Calculated properties

Within PBEsol on HSE06 geometries, an oxygen vacancy defect paired with an oxygen vacancy defect (VO–VO) in cubic magnesium oxide [Fm-3m, No. 225] (charge +1, spin 1/2, about D2h symmetry, nucleus: Mg with 5 O at 2.05 to 2.10 Å, 3.09 Å from the atom with the most spin, mean of 4 alike) is found to have a quadrupole coupling eQVzz/h of ²⁵Mg of 4.40 MHz and a net spin on the atom (in its Voronoi cell) of 0.070 electrons.